Formula & Space group & System & Functional & Remark & Surface energy [J/m2] \\
\hline
Al$_5$Ir$_3$Os$_6$FeTa$_2$ZrHf$_2$(1 2 3) slab & P1 & ISPIN = 1 & r2SCAN & - & 2.8 \\
MnCu$_5$Se$_4$(0 1 1) slab & Imma & - & r2SCAN & - & 0.4 \\
La2Mo3S12 & P-421m & (001) surface & r2SCAN & - & 0.2 \\
MgZr2N3 & P-3m1 & (01-12) surface & r2SCAN & - & 1.4 \\
Al$_2$Ru$_2$YB(0 0 1) slab & P4/mmm & - & r2SCAN & - & 1.6 \\
Sr4Ti4Ge5O22 & P21/c & (20-1) surface & r2SCAN & - & 1.1 \\
Sn$_4$RhCo$_3$(11-20) slab & P-62m & - & r2SCAN & - & 1.4 \\
CaYO(BO3) & Pnma & (210) surface & r2SCAN & - & 0.7 \\
PdZnSe$_2$(1 0 0) slab & P4$_2$/mmc & - & r2SCAN & - & 0.5 \\
SF$_8$(1 0 0) slab & C2/c & - & r2SCAN+rVV10 & - & 0.1 \\
BaTa2O6 & P4/mmm & (210) surface & r2SCAN & - & 1.0 \\
BiFeO4 & I41md & (100) surface & r2SCAN+U+rVV10 & may be polar & 1.1 \\
tricalcium phosphate(2 0 -1) slab & P2$_1$/c & - & r2SCAN & - & 0.6 \\
Ti7S6 & P63/mmc & (0001) surface & r2SCAN+D4 & - & 0.2 \\
sodalite-type tetracalcium trialuminate(2 1 1) slab & - & - & r2SCAN & - & 1.4 \\
RePtN$_2$(10-12) slab & P6$_3$/mmc & - & PBEsol & - & 2.7 \\
bismuth stannate(1 1 -1) slab & Cc & - & r2SCAN & may be polar & 1.2 \\
GeSiB$_5$(1 0 -1) slab & C2 & - & r2SCAN & - & 2.2 \\
InAgGeS4 & I-4 & (114) surface & r2SCAN & - & 0.6 \\
Ga$_2$MgTe$_4$(1 0 3) slab & I-4 & - & r2SCAN & - & 0.4 \\
Ba2LaCu2TaO9 & P4/mmm & (103) surface & r2SCAN & - & 1.2 \\
PtMg$_3$(10-10) slab & P6$_3$/mmc & - & r2SCAN & - & 1.0 \\
chalcopyrite magnesium germanium arsenide(0 0 1) slab & - & - & r2SCAN & - & 0.8 \\
Ti$_2$AlLiO$_6$(01-15) slab & R3 & - & r2SCAN & - & 1.4 \\